DFT results

Task: estimate the r²SCAN+SOC result for the (010) surface of La3Pd2Sn4 [C2/m] (7.0 Å thick).
Answer: mean density of states in a window of roughly ±0.2 eV centred on E_F 0.889 states/eV per atom

Q: What does GGA-PBEsol give for the (010) surface of SrZn2Sn2 [P21/m] (4.5 Å thick) (remark: doubtful)?
A: The mean density of states in a window of roughly ±0.2 eV centred on E_F is 0.198 states/eV per atom.

Task: estimate the r²SCAN result for BaAgF6 [R-3m].
Answer: mean density of states in a window of roughly ±0.2 eV centred on E_F 0.679 states/eV per atom

Task: estimate the HSE result for Pt2Ni5Ga2 [C2/m].
Answer: mean density of states in a window of roughly ±0.2 eV centred on E_F 0.581 states/eV per atom

Q: What does r²SCAN give for the (100) surface of TaAuAl [P4/nmm] (8.5 Å thick)?
A: The mean density of states in a window of roughly ±0.2 eV centred on E_F is 0.548 states/eV per atom.

Q: What does r²SCAN give for the (100) surface of TiTa2Si2 [P4/mbm] (6.6 Å thick)?
A: The mean density of states in a window of roughly ±0.2 eV centred on E_F is 0.960 states/eV per atom.

Q: What does r²SCAN+D3(BJ) give for an isolated sheet of In2Sb2Se3Te3 [P1] (2 monolayers)?
A: The mean density of states in a window of roughly ±0.2 eV centred on E_F is 0.253 states/eV per atom.

Q: What does LDA give for TiV5 [Cmmm]?
A: The mean density of states in a window of roughly ±0.2 eV centred on E_F is 1.756 states/eV per atom.